Simulation summary

At the r2SCAN level, Nb₄SiTe₄ (space group Pbam, orthorhombic) (wavelength: 633, thickness: 10) shows a 633 nm reflectivity of 37 %, a plasmonic figure of merit −ε′/ε″ at 633 nm of 0.00, a CIELAB L* of 69, a redness (a*) of -3, a b* (yellowness/blueness) of 0.00 and a chroma C* of 3.

At the r2SCAN level, CaTaN2 (space group R-3m) shows an average volume per atom of 12.0 Å3/atom.